Relaxed structures from a DFT study of these cases:
- the (11-21)[1-100] symmetric tilt grain boundary in hcp Ru; pulled along its normal at 0 K with the lateral lattice held, 40-site bicrystal 4.7 Å across at its narrowest with boundaries 13 Å apart
- a perfect crystal of hcp Ru; pulled normal to (11-21) at 0 K with the lateral lattice held and no shear, in its smallest cell

They can include metastable forms, forms that only their symmetry keeps from distorting, and reference structures, such as a clean host or a free molecule. Many lattices were held, and may come from another functional. Learned potentials proposed many of the starting structures, and made any amorphous part.

A periodic cell (2 Ru atoms), relaxed in PBEsol with the lattice held, which leaves a tensile stress of 16.9 GPa along z:
2
Lattice="0 -0.8141 -2.6434 -2.3317 -0.4071 -1.3217 0 4.0454 -1.3217" pbc="T T T"
Ru -1.551 0.197 -2.975
Ru -0.781 2.627 -2.312

A periodic cell (2 Ru atoms), relaxed in PBEsol with the lattice held, which leaves a tensile stress of 29.2 GPa along z:
2
Lattice="0 -0.8141 -2.7204 -2.3317 -0.4071 -1.3602 0 4.0454 -1.3602" pbc="T T T"
Ru -1.549 0.197 -3.061
Ru -0.783 2.627 -2.38

A periodic cell (2 Ru atoms), relaxed in PBEsol with the lattice held, which leaves a tensile stress of 38.1 GPa along z:
2
Lattice="0 -0.8141 -2.7974 -2.3317 -0.4071 -1.3987 0 4.0454 -1.3987" pbc="T T T"
Ru -1.547 0.197 -3.148
Ru -0.785 2.627 -2.447

A periodic cell (2 Ru atoms), relaxed in PBEsol with the lattice held, which leaves a tensile stress of 44.2 GPa along z:
2
Lattice="0 -0.8141 -2.8744 -2.3317 -0.4071 -1.4372 0 4.0454 -1.4372" pbc="T T T"
Ru -1.547 0.197 -3.234
Ru -0.785 2.627 -2.515

A periodic cell (2 Ru atoms), relaxed in PBEsol with the lattice held, which leaves a tensile stress of 48.0 GPa along z:
2
Lattice="0 -0.8141 -2.9514 -2.3317 -0.4071 -1.4757 0 4.0454 -1.4757" pbc="T T T"
Ru -1.548 0.197 -3.32
Ru -0.784 2.627 -2.583

A periodic cell (2 Ru atoms), relaxed in PBEsol with the lattice held, which leaves a tensile stress of 49.9 GPa along z:
2
Lattice="0 -0.8141 -3.0284 -2.3317 -0.4071 -1.5142 0 4.0454 -1.5142" pbc="T T T"
Ru -1.551 0.197 -3.406
Ru -0.781 2.627 -2.65

A periodic cell (2 Ru atoms), relaxed in PBEsol with the lattice held, which leaves a tensile stress of 50.1 GPa along z:
2
Lattice="0 -0.8141 -3.1054 -2.3317 -0.4071 -1.5527 0 4.0454 -1.5527" pbc="T T T"
Ru -1.555 0.197 -3.492
Ru -0.776 2.627 -2.718

A periodic cell (2 Ru atoms), relaxed in PBEsol with the lattice held, which leaves a tensile stress of 49.1 GPa along z:
2
Lattice="0 -0.8141 -3.1824 -2.3317 -0.4071 -1.5912 0 4.0454 -1.5912" pbc="T T T"
Ru -1.561 0.197 -3.579
Ru -0.771 2.627 -2.786

A periodic cell (2 Ru atoms), relaxed in PBEsol with the lattice held, which leaves a tensile stress of 47.3 GPa along z:
2
Lattice="0 -0.8141 -3.2594 -2.3317 -0.4071 -1.6297 0 4.0454 -1.6297" pbc="T T T"
Ru -1.568 0.197 -3.666
Ru -0.764 2.627 -2.853

A periodic cell (2 Ru atoms), relaxed in PBEsol with the lattice held, which leaves a tensile stress of 45.0 GPa along z:
2
Lattice="0 -0.8141 -3.3364 -2.3317 -0.4071 -1.6682 0 4.0454 -1.6682" pbc="T T T"
Ru -1.579 0.197 -3.752
Ru -0.753 2.628 -2.92

A periodic cell (2 Ru atoms), relaxed in PBEsol with the lattice held, which leaves a tensile stress of 49.8 GPa along z:
2
Lattice="0 -0.8141 -3.1439 -2.3317 -0.4071 -1.5719 0 4.0454 -1.5719" pbc="T T T"
Ru -1.557 0.197 -3.536
Ru -0.775 2.627 -2.752

A periodic cell (2 Ru atoms), relaxed in PBEsol with the lattice held, which leaves a tensile stress of 50.0 GPa along z:
2
Lattice="0 -0.8141 -3.1246 -2.3317 -0.4071 -1.5623 0 4.0454 -1.5623" pbc="T T T"
Ru -1.556 0.197 -3.514
Ru -0.775 2.627 -2.735

A periodic cell (2 Ru atoms), relaxed in RPBE with the lattice held, which leaves a tensile stress of 0.2 GPa along z:
2
Lattice="0 -0.827 -2.6072 -2.3688 -0.4135 -1.3036 0 4.1095 -1.3036" pbc="T T T"
Ru -1.58 0.2 -2.934
Ru -0.789 2.669 -2.28

A periodic cell (2 Ru atoms), relaxed in RPBE with the lattice held, which leaves a tensile stress of 14.4 GPa along z:
2
Lattice="0 -0.827 -2.6854 -2.3688 -0.4135 -1.3427 0 4.1095 -1.3427" pbc="T T T"
Ru -1.576 0.2 -3.022
Ru -0.792 2.669 -2.349

A periodic cell (2 Ru atoms), relaxed in RPBE with the lattice held, which leaves a tensile stress of 24.8 GPa along z:
2
Lattice="0 -0.827 -2.7636 -2.3688 -0.4135 -1.3818 0 4.1095 -1.3818" pbc="T T T"
Ru -1.574 0.2 -3.11
Ru -0.795 2.669 -2.417

A periodic cell (2 Ru atoms), relaxed in RPBE with the lattice held, which leaves a tensile stress of 32.3 GPa along z:
2
Lattice="0 -0.827 -2.8418 -2.3688 -0.4135 -1.4209 0 4.1095 -1.4209" pbc="T T T"
Ru -1.573 0.2 -3.198
Ru -0.796 2.669 -2.486

A periodic cell (2 Ru atoms), relaxed in RPBE with the lattice held, which leaves a tensile stress of 37.3 GPa along z:
2
Lattice="0 -0.827 -2.92 -2.3688 -0.4135 -1.46 0 4.1095 -1.46" pbc="T T T"
Ru -1.573 0.2 -3.286
Ru -0.796 2.669 -2.554

A periodic cell (2 Ru atoms), relaxed in RPBE with the lattice held, which leaves a tensile stress of 40.4 GPa along z:
2
Lattice="0 -0.827 -2.9982 -2.3688 -0.4135 -1.4991 0 4.1095 -1.4991" pbc="T T T"
Ru -1.575 0.2 -3.373
Ru -0.794 2.669 -2.624

A periodic cell (2 Ru atoms), relaxed in RPBE with the lattice held, which leaves a tensile stress of 41.8 GPa along z:
2
Lattice="0 -0.827 -3.0765 -2.3688 -0.4135 -1.5382 0 4.1095 -1.5382" pbc="T T T"
Ru -1.579 0.2 -3.46
Ru -0.79 2.669 -2.693

A periodic cell (2 Ru atoms), relaxed in RPBE with the lattice held, which leaves a tensile stress of 41.8 GPa along z:
2
Lattice="0 -0.827 -3.1547 -2.3688 -0.4135 -1.5773 0 4.1095 -1.5773" pbc="T T T"
Ru -1.584 0.2 -3.548
Ru -0.785 2.669 -2.762

A periodic cell (2 Ru atoms), relaxed in RPBE with the lattice held, which leaves a tensile stress of 40.8 GPa along z:
2
Lattice="0 -0.827 -3.2329 -2.3688 -0.4135 -1.6164 0 4.1095 -1.6164" pbc="T T T"
Ru -1.591 0.2 -3.636
Ru -0.778 2.669 -2.83

A periodic cell (2 Ru atoms), relaxed in RPBE with the lattice held, which leaves a tensile stress of 39.1 GPa along z:
2
Lattice="0 -0.827 -3.3111 -2.3688 -0.4135 -1.6556 0 4.1095 -1.6556" pbc="T T T"
Ru -1.599 0.2 -3.724
Ru -0.769 2.669 -2.899

A periodic cell (2 Ru atoms), relaxed in RPBE with the lattice held, which leaves a tensile stress of 37.0 GPa along z:
2
Lattice="0 -0.827 -3.3893 -2.3688 -0.4135 -1.6947 0 4.1095 -1.6947" pbc="T T T"
Ru -1.612 0.2 -3.812
Ru -0.756 2.669 -2.967

A periodic cell (2 Ru atoms), relaxed in RPBE with the lattice held, which leaves a tensile stress of 41.4 GPa along z:
2
Lattice="0 -0.827 -3.1938 -2.3688 -0.4135 -1.5969 0 4.1095 -1.5969" pbc="T T T"
Ru -1.586 0.2 -3.592
Ru -0.783 2.669 -2.796

A periodic cell (2 Ru atoms), relaxed in RPBE with the lattice held, which leaves a tensile stress of 41.7 GPa along z:
2
Lattice="0 -0.827 -3.1742 -2.3688 -0.4135 -1.5871 0 4.1095 -1.5871" pbc="T T T"
Ru -1.585 0.2 -3.57
Ru -0.784 2.669 -2.779
